{"formula": "Mn/Rh(111) (single adatom, B step, triangular microfacet)", "xc": "PBEsol", "closest Rh contact distance at the base of the step [Å]": 2.47, "AIM atomic charge at the step's foot [e]": 0.66, "unsigned Hirshfeld atomic spin moment at the foot of the step [Bohr magnetons]": 3.99}